DFT results

When B19 AuTi (Pmma) (-3% biaxial strain in (100), no Poisson relaxation) is calculated with DFT-r2SCAN, the net spin moment is 0.53 μ_B/atom.
We ran DFT-r2SCAN on I$_{6}$Rb$_{3}$Y (R$\bar{3}$) (remark: doubtful) and found that its directional harmonic mean hole mass ⟨1/m$_{h}$*⟩⁻¹ is 1.040 m_e.